r2SCAN+rVV10 gives triclinic CaB3O3(OH)5·H2O [No. 2] a hole mass mh at 23 degrees from [110] of 16 m₀, a hole mass mh at 11 degrees from [011] of 20 m₀ and a hole mass mh at 9 degrees from [1−11] of 40 m₀. r²SCAN gives orthorhombic Pd7Se4 [No. 18] a 44 component of the elastic stiffness tensor in Voigt notation of 56.9 GPa, a 55 component of the elastic stiffness tensor in Voigt notation of 30.0 GPa and a 66 component of the elastic stiffness tensor in Voigt notation of 24.7 GPa. r²SCAN predicts that Heusler Ni2ZrGa [No. 225] has a n(Ni 3d) per atom summed over filled states of 8.8, a DOS-weighted average of E − EF over occupied Ni 3d states of -2.13 eV, a n(Zr 4d) per atom summed over filled states of 3.2, a DOS-weighted average of E − EF over occupied Zr 4d states of -2.95 eV, a n(Ga 4s) per atom summed over filled states of 1.2 and a DOS-weighted average of E − EF over occupied Ga 4s states of -7.50 eV. r2SCAN shifted to the HSE06 gap predicts that cubic hafnium pyrophosphate (HfP2O7) [No. 205] has a refractive index extrapolated to infinite wavelength of 1.60, a clamped-ion dielectric permittivity ε(∞) of 2.55, a RI at 589 nm of 1.61, an Abbe's number of 59, a direct absorption onset at α = 1 μm⁻¹ of 7.49 eV and a theoretical optical absorption onset relative to Eg of 0.24 eV.